Calculated properties

Crystal  Space group  System  Theory  Remark  Result
HfWC  No. 156  neutral missing C atom (v(C)), 27-atom simulation cell  GGA-PBEsol  -  density of states within about 0.4 eV of the Fermi energy 0.512 states/eV per atom
ordered TiSi0.5Ge0.5  No. 65  Nb incorporated on the Ti sublattice (Nb(Ti)), 12.5% Nb doping  GGA-PBEsol  -  density of states within about 0.4 eV of the Fermi energy 0.611 states/eV per atom
LiNS3  R-3c  -  revPBE+D3(BJ)  -  density of states within about 0.4 eV of the Fermi energy 0.206 states/eV per atom
TaSi4C5  No. 156  -  GFN1-xTB (tight binding)  -  density of states within about 0.4 eV of the Fermi energy 0.231 states/eV per atom
Mg3CuO4  Pm-3m  -  DFT-LDA  -  density of states within about 0.4 eV of the Fermi energy 0.161 states/eV per atom
TaTi3C4  No. 12  -  GGA-PBEsol  -  density of states within about 0.4 eV of the Fermi energy 0.229 states/eV per atom
Ge6SiC  P3m1  B substituting for Ge (site 3 of 6), 1 in 24  GFN1-xTB (tight binding)  -  density of states within about 0.4 eV of the Fermi energy 0.151 states/eV per atom
ordered PdSi0.5Ge0.5  No. 4  -  r²SCAN  doubtful: the average over energy may be far from the value at the Fermi level itself, and can even change the other way  density of states within about 0.4 eV of the Fermi energy 0.315 states/eV per atom
CoNiAl2  Fm-3m  -  r²SCAN  -  density of states within about 0.4 eV of the Fermi energy 0.239 states/eV per atom; spin polarisation near the Fermi level 27.16 %; maximum local spin moment 1.095 μB
hexagonal MgB2  -  neutral missing B atom (v(B)), 24-atom simulation cell  r2SCAN+rVV10  -  density of states within about 0.4 eV of the Fermi energy 0.182 states/eV per atom
GeSb2Te4  No. 166  Li incorporated on the Ge sublattice (Li(Ge)), 1 in every 4 substituted  rev-vdW-DF2  -  density of states within about 0.4 eV of the Fermi energy 0.436 states/eV per atom
TiNbC2  No. 166  Mo incorporated on the Ti sublattice (Mo(Ti)), 1 in every 7 substituted  GGA-PBEsol  -  density of states within about 0.4 eV of the Fermi energy 0.332 states/eV per atom
TiN  No. 139  -0.75% biaxial strain in the (001) plane  GGA-PBEsol  -  density of states within about 0.4 eV of the Fermi energy 0.395 states/eV per atom
ZrTiN2  P4/mmm  neutral N vacancy (next to 4 Ti and 2 Zr), under +1.5% of biaxial strain in the (001) plane, 32-atom cell  GGA-PBEsol  -  density of states within about 0.4 eV of the Fermi energy 0.411 states/eV per atom
Pt3S2Se4  P3m1  neutral S vacancy (site 1 of 2), 36-atom cell  r2SCAN+D3(BJ)  -  density of states within about 0.4 eV of the Fermi energy 0.205 states/eV per atom
ZrS  No. 59  Hf incorporated on the Zr sublattice (Hf(Zr)), doped with 12.5% hafnium and biaxially strained by +1% in the (100) plane  GFN1-xTB (tight binding)  doubtful: it relaxed to a cell whose proportions differ from the given one's by over 8%  density of states within about 0.4 eV of the Fermi energy 3.044 states/eV per atom